According to DFT-PBE, the V_Ge (q = 0) defect (site 1 of 11) in triclinic Ge₁₁Si₃ (P1) (42-atom cell, Si-rich) (remark: doubtful: it includes the strain energy of another functional's geometry) has an E_form of 2.6 eV.
At the DFT-PBE level, a neutral Si-on-Pd antisite (11-fold site) in TiPtPd2Si4 (Pm) (32-atom cell, from the pure elements) (remark: doubtful: it includes the strain energy of another functional's geometry) shows an E_form of 1.3 eV.
At the PBE+D3 level, a neutral Zn vacancy in zinc-blende ZnSe (F-43m) (32-atom cell, Zn-rich) (remark: doubtful: it includes the strain energy of another functional's geometry) shows an E_form of 3.2 eV.
At the PET-OMAD-S (machine-learned potential) level, a neutral S-on-Se antisite in Cd2SSe (R3m) (28-atom cell, from the pure elements) shows an E_form of -0.2 eV.
At the MACE-MPA-0 (machine-learned potential) level, the V_Sb (q = 0) defect (site 2 of 2) in triclinic CsSb₂S₄ (P-1) (28-atom cell, from the pure elements) shows an E_form of 2.3 eV.
At the r2SCAN+D3(BJ) level, the Seᵢ (q = 0) defect in trigonal selenium (P3₁21) (27-atom cell, from the pure elements) (remark: doubtful: it relaxed to a cell whose proportions differ from the given one's by over 8%) shows an E_form of 1.0 eV.
At the PET-MAD-S 1.6+D3(BJ) (machine-learned potential) level, a neutral Se-on-S antisite (site 2 of 3) in W2S3Se (P3m1) (24-atom cell, from the pure elements) shows an E_form of 0.6 eV.
According to rev-vdW-DF2, the V_Sc (q = 0) defect in hexagonal ScAuGe (P6₃mc) (36-atom cell, from the pure elements) (remark: doubtful: it includes the strain energy of another functional's geometry) has an E_form of 2.5 eV.
At the DFT-PBEsol level, the V_Ge (q = 0) defect (site 2 of 2) in 4H-germanium (32-atom cell, from the pure elements) (remark: doubtful) shows an E_form of 2.2 eV.
At the DFT-r2SCAN level, a neutral Si-on-Ge antisite in Ge3Si3N8 (P-6) (28-atom cell, from the pure elements) (remark: doubtful: it includes the strain energy of another functional's geometry) shows an E_form of -2.6 eV.
At the rev-vdW-DF2 level, the V_S (q = 0) defect in 2H-molybdenum disulfide (24-atom cell, S-rich) shows an E_form of 3.2 eV.
At the PBE+D3(BJ) level, a neutral Ti-on-Te antisite (next to 3 Ti) in HfTiSe2Te2 (P3m1) (24-atom cell, from the pure elements) shows an E_form of 2.9 eV.
According to PET-OMat-S (machine-learned potential), the V_Te (q = 0) defect (next to 3 Sc) in trigonal ScGe₂SbTe₅ (P3m1) (36-atom cell, from the pure elements) (remark: doubtful: it includes the strain energy of another functional's geometry) has an E_form of 2.3 eV.
According to LAK, the Beᵢ (q = 0) defect in trigonal Be₂YTaSi₂ (P-3m1) (24-atom cell, from the pure elements) (remark: doubtful: it includes the strain energy of another functional's geometry) has an E_form of 2.8 eV.
At the MACE-MPA-0 (machine-learned potential) level, the Geᵢ (q = 0) defect in trigonal ordered Si₀.₅Ge₀.₅ (P3m1) (32-atom cell, Ge-rich) shows an E_form of 2.6 eV.
According to PBE+D3(BJ), the V_Ti (q = 0) defect in FeOCl-type titanium nitride bromide (24-atom cell, from the pure elements) has an E_form of 10.7 eV.